DFT results

We ran optB88-vdW//rev-vdW-DF2 on the reaction MoF5* + Si* → MoF4* + SiF* on Si-terminated Mo3Si(110) (remark: the same calculation in rev-vdW-DF2 missed its lab check; the path may rise further; only an estimate, as no saddle converged) and found that its reaction barrier referenced to the separately adsorbed reactants is 0.69 eV.

We ran RPBE//rev-vdW-DF2 on the elementary step TaHI4(ads) + H(ads) → TaI4(ads) + H2(ads) on the Al-terminated (110) surface of Al3Ta and found that its reaction barrier referenced to the separately adsorbed reactants is 1.17 eV.

We ran r2SCAN+rVV10//rev-vdW-DF2 on the reaction cyclo[C(CH2CH)CH(O)CHCHCHCH]* + O* → cyclo[C(CHCH)CH(O)CHCHCHCH]* + OH* on Ru(10-11) (remark: the same calculation in rev-vdW-DF2 missed its lab check) and found that its reaction barrier referenced to the separately adsorbed reactants is 1.41 eV.

When the elementary step CH3CCHC(CH)O* + O* → CH3CCHC(C)O* + OH* on Mo(321) is calculated with r2SCAN+rVV10//rev-vdW-DF2 (remark: the same calculation in rev-vdW-DF2 missed its lab check), the reaction barrier referenced to the separately adsorbed reactants is 1.21 eV.

We ran RPBE//rev-vdW-DF2 on Cl transfer from TiCpCl3* to AlH2* to form TiCpCl2* and AlH2Cl* on Al-terminated Al3Ti(110) (remark: only an estimate, as no saddle converged) and found that its reaction barrier referenced to the separately adsorbed reactants is 0.69 eV.

When the elementary step CHCHC* + O* → CCHC* + OH* on Rh(111) is calculated with optB88-vdW//rev-vdW-DF2 (remark: the same calculation in rev-vdW-DF2 missed its lab check), the reaction barrier referenced to the separately adsorbed reactants is 1.58 eV.

When the reaction Ni(Me-amd)2* + H* → Ni(Me-amd)* + HMe-amd* on Si-terminated NiSi2(111) (HMe-amd: N,N'-dimethylacetamidine, Me-amd: N,N'-dimethylacetamidinate) is calculated with optB88-vdW//rev-vdW-DF2 (remark: the same calculation in rev-vdW-DF2 missed its lab check; the saddle is only one stage's, and another may be higher; DFT didn't follow the whole path), the reaction barrier referenced to the separately adsorbed reactants is 1.34 eV.

We ran optB88-vdW//rev-vdW-DF2 on the reaction TiF* + H* → Ti* + HF* on Si-terminated C54-TiSi2(111) (remark: the same calculation in rev-vdW-DF2 missed its lab check; the saddle is only one stage's, and another may be higher; DFT didn't follow the whole path; the saddle is mainly another motion than the bond's breaking) and found that its reaction barrier referenced to the separately adsorbed reactants is 2.27 eV.

When the reaction SiCH3* + H* → CH4* + Si* on Si-terminated hexagonal MoSi2(10-11) is calculated with optB88-vdW//rev-vdW-DF2 (remark: the same calculation in rev-vdW-DF2 missed its lab check), the reaction barrier referenced to the separately adsorbed reactants is 2.18 eV.

When the elementary step CHCHCHCHCH* + O* → CHCHCCHCH* + OH* on Ni(111) is calculated with rev-vdW-DF2 (remark: this method missed its lab check), the reaction barrier referenced to the separately adsorbed reactants is 1.17 eV.

We ran r2SCAN+rVV10//rev-vdW-DF2 on the surface reaction Al(C2H5)2(ads) + CuI(ads) → Al(C2H5)2I(ads) + Cu(ads) on Al-terminated θ-CuAl2(001) (remark: the same calculation in rev-vdW-DF2 missed its lab check) and found that its reaction barrier referenced to the separately adsorbed reactants is 0.71 eV.

When SiCl(a) + H(a) → HCl(a) + Si(a) on Co(0001) is calculated with rev-vdW-DF2 (remark: this method missed its lab check; the path may rise further; only an estimate, as no saddle converged), the reaction barrier referenced to the separately adsorbed reactants is 2.96 eV.